diamond (Fd-3m) with B on 3.12% of the C sites (5.5×10²¹ cm⁻³), periodic array of neutral dopants, at the undoped r2SCAN lattice, no spin-orbit coupling by r2SCAN (remark: the same calculation in HSE06 missed its lab check) => calculated dopant-induced band-gap change ΔEg between host-derived band edges -0.136 eV
ferroelectric orthorhombic hafnium dioxide, (Hᵢ + N_{O}) complex, defect charge +2, O site with CN = 3, C1 point symmetry by PBEsol at r²SCAN's lattice => H···A distance (A = nearest acceptor faced by the defect H, here O) 2.185 Å, length of the defect's N-H bond 1.033 Å